Computed values

PBEsol run on hexagonal InCu₂AgPd₂ (space group P6̄m2), at 16 GPa finished: density of states within about 0.2 eV of the Fermi level = 0.343 states/eV per atom
PBEsol run on L12 Mn₃Ge finished: density of states within about 0.2 eV of the Fermi level = 1.125 states/eV per atom, mean Fermi velocity = 1.858 10⁵ m/s, spin polarisation near the Fermi level = 62.01 %, shear modulus (Hill average) = 68.27 GPa, Young's modulus (Hill average) = 185.3 GPa, elastic constant C11 = 245.1 GPa